Calculated properties

crystal & space group & case & method & remark & isotropic hyperfine coupling constant a$_{iso}$ for ¹¹⁵In [MHz] & axial component of the ¹¹⁵In hyperfine tensor, (A∥ − a$_{iso}$)/2 [MHz] \\
\hline
bixbyite indium sesquioxide & #206 & nearest-neighbor Va$_{O}$–Va$_{In}$ pair, charge 0, spin 1/2, on the In site with 6 O at a mean 2.19 Å, about C1 symmetry, nucleus: In with 6 O at 2.09 to 2.22 Å, 2.17 Å from the atom with the most spin & HSE06 hybrid DFT & this charge is never the stable one; the isotropic part lacks core polarization & -105 & -2.97 \\